With WC, we obtain for the (010) face of Ga3Al2PAs4 (space group No. 8) (8.0 Å thin film) a calculated band gap of 1.13 eV.